formula, symmetry, system, theory, remark, result
SrCu₂SiS₄ (100), I-42m, 6.1 Å thick layer, hybrid DFT (HSE06), -, ionization energy 5.71 eV
NpB₁₂ (001), Fm-3m, 11.1 Å thick layer, PBEsol+SOC, doubtful, net magnetic moment 0.15 μB/atom
CaYAl2Si2, C2/m, -, SevenNet-0 (machine-learned potential), -, shear modulus (Hill average) 24.04 GPa; Young's modulus (Hill average) 63.17 GPa; elastic constant C11 114.2 GPa; elastic constant C12 61.01 GPa; elastic constant C13 35.16 GPa; elastic constant C33 59.76 GPa
In₅AlPSb₅, P1, "neutral In vacancy (V_In) (site 5 of 5), 36-atom supercell, elemental reference states", DFT (r2SCAN), doubtful, formation energy 2.42 eV
HgSe, -, 2D sheet, r²SCAN+rVV10, -, ionization energy 5.32 eV
Fe2P2O7, C2/m, "Si substituting for P, 1 in 6", DFT (r2SCAN), "doubtful: the cells may differ in a second way, such as a distortion that only some of them made, so their differences needn't come from the stated change", lattice constant a 6.534 Å; lattice constant b 8.407 Å; lattice constant c 4.501 Å; change in volume per atom -0.222 %
ordered In₀.₁₂₅Ga₀.₈₇₅P, Amm2, "neutral Ga vacancy (V_Ga) (site 2 of 4), 32 atoms/cell", hybrid DFT (HSE06), -, computed widest gap near the Fermi level 1.687 eV; computed gap between filled and empty levels 0.000 eV
ScCoCuIn (110), F-43m, 4.4 Å thick layer, DFT (PBEsol), -, surface energy 1.33 J/m2
Ti₃In, Pm-3m, -, HSE03, doubtful, mean Fermi velocity 2.485 10⁵ m/s
Cs₂Tl₃I₂Br₃, C2/m, -, DFT (PBEsol), -, hole mass (harmonic mean over directions) 0.778 m_e; energy of mixing from Cs2Tl3I5 and Cs2Tl3Br5 in the C2/m structure 6.049 meV/atom
BaBiSb, C2/c, -, DFT (r2SCAN), doubtful: this method may have relaxed the cell to another structure than the given one, energy of mixing from BaBi2 and BaSb2 in the Fd-3m structure 3.161 meV/atom
Ti₅AlSb₂ (101), I4/mcm, 9.2 Å thick layer, BEEF-vdW, -, density of states within about 0.2 eV of the Fermi level 1.255 states/eV per atom
CoNiCu2, P3m1, "Pd substituting for Co, 25% Pd", optB88-vdW, -, density of states within about 0.4 eV of the Fermi level 0.885 states/eV per atom; spin polarisation near the Fermi level -53.08 %; net spin moment of the cell 6.415 μB; largest spin moment on one atom 1.555 μB
ordered Zr₂.₅Ti₀.₅Zn₂, P4/mmm, -, DFT (PBEsol), -, density of states within about 0.2 eV of the Fermi level 0.771 states/eV per atom
MgAgCl3, R-3, -, hybrid DFT (HSE06), -, computed band gap 4.55 eV
CaWO₄, I4₁/a, "substitutional Ru on the Ca site (Ru_Ca), 1 of 8 replaced", r²SCAN+rVV10, -, net spin moment of the cell 4 μB; largest spin moment on one atom 3.178 μB